First-principles data

Ca4SnS5 (No. 139)
functional: DFT-HSE06
theoretical smallest valence-to-conduction band separation at the same k-point: 0.76 eV
theoretical Eg (with SOC): 0.71 eV
theoretical minimum direct band gap with spin-orbit coupling: 0.71 eV

SrCr3Ti4O12 (No. 204)
functional: DFT-HSE06
theoretical smallest valence-to-conduction band separation at the same k-point: 1.76 eV

CuGeSiP3 (No. 8)
functional: DFT-HSE06
theoretical smallest valence-to-conduction band separation at the same k-point: 0.43 eV
theoretical Eg (with SOC): 0.37 eV
theoretical minimum direct band gap with spin-orbit coupling: 0.43 eV

BaGdCuSe2S (No. 63)
functional: r2SCAN+rVV10
theoretical smallest valence-to-conduction band separation at the same k-point: 1.51 eV